{"compound": "SrCuCo2F8", "space_group": "Cmmm", "system": "(010) surface, 10.8 Å film", "method": "HSE06", "theoretical band gap [eV]": 2.03}
{"compound": "Nb4NiInC2", "space_group": "P-6m2", "system": "(11-20) surface, 6.2 Å film", "method": "HISS", "theoretical band gap [eV]": 0.00}
{"compound": "LaAg5Zn7", "space_group": "C2", "system": "(100) surface, 13.7 Å film", "method": "LDA", "theoretical band gap [eV]": 0.00}
{"compound": "monoclinic Hf3S2Se2Te2", "space_group": "C2", "system": "atomically thin sheet, 1L", "method": "HSE12s", "theoretical band gap [eV]": 1.00}
{"compound": "rhombohedral Sc2ZrN2(11-20) slab", "space_group": "R-3m", "system": "6.4 Å thick film", "method": "HSE06", "theoretical band gap [eV]": 0.00}
{"compound": "trigonal Ag8Cu", "space_group": "P-31m", "method": "HSE03", "theoretical band gap [eV]": 0.00}
{"compound": "trigonal germanium ditelluride (GeTe2)", "space_group": "P-3m1", "method": "HSE06", "theoretical band gap [eV]": 0.00, "lab value": "GeTe2 (phase not stated): optical gap 0.7 eV (film, crystallised by annealing at 200 C, 100 nm thick, Tauc plot)"}
{"compound": "rhombohedral AISe (AgInSe2)", "space_group": "R3m", "method": "HSE06", "theoretical band gap [eV]": 0.00, "lab value": "AgInSe2 (I-42d): band gap 1.2 eV"}
{"compound": "HfTiNi2", "space_group": "P21/m", "system": "(010) surface, 7.9 Å film", "method": "PBEsol", "theoretical band gap [eV]": 0.00}
{"compound": "tetragonal MoFe4(110) slab", "space_group": "I4/m", "system": "18.0 Å thick film", "method": "r2SCAN", "remark": "doubtful", "theoretical band gap [eV]": 0.00}
{"compound": "LaO2", "space_group": "Immm", "method": "HSE06", "theoretical band gap [eV]": 4.50}
{"compound": "orthorhombic Ti3Fe2Ru4Si3", "space_group": "Imm2", "method": "HISS+SOC", "theoretical band gap [eV]": 1.44}
{"compound": "TiPt2Al4", "space_group": "R-3m", "system": "(0001) surface, 13.8 Å film", "method": "HSE06", "theoretical band gap [eV]": 0.00}
{"compound": "monoclinic Mn2TiSe4(010) slab", "space_group": "Cm", "system": "7.0 Å thick film", "method": "PBEsol", "theoretical band gap [eV]": 0.00}
{"compound": "hexagonal Ti6CuTeSe", "space_group": "P-6", "method": "HSEsol+SOC", "theoretical band gap [eV]": 0.00}
{"compound": "cubic AuInSb(110) slab", "space_group": "F-43m", "system": "11.8 Å thick film", "method": "r2SCAN", "theoretical band gap [eV]": 0.00}
{"compound": "monoclinic Ca6Si2SO", "space_group": "C2/m", "method": "HSE06", "theoretical band gap [eV]": 1.17}
{"compound": "tetragonal Ti4Rh5Al(110) slab", "space_group": "P4/mmm", "system": "4.1 Å thick film", "method": "HSE06", "theoretical band gap [eV]": 0.00}
{"compound": "cubic calcium fluorotitanate (CaTiF6)", "space_group": "Fm-3m", "method": "GW (G₀W₀@PBEsol)", "theoretical band gap [eV]": 9.70}
{"compound": "rhombohedral Pt3Cu(10-10) slab", "space_group": "R-3m", "system": "3.9 Å thick film", "method": "PBEsol", "theoretical band gap [eV]": 0.00}
{"compound": "tetragonal Zr2CoNiSb2", "space_group": "I-42d", "method": "PBEsol", "theoretical band gap [eV]": 0.00}
{"compound": "SrAuO2", "space_group": "R-3m", "method": "HSE06", "theoretical band gap [eV]": 0.00}
{"compound": "rhombohedral PbSnSe2", "space_group": "R3m", "system": "atomically thin sheet, 2 layers thick", "method": "rVV10", "theoretical band gap [eV]": 0.00}
{"compound": "hexagonal FrZnAs(11-20) slab", "space_group": "P-6m2", "system": "10.6 Å thick film", "method": "MS0", "theoretical band gap [eV]": 1.08}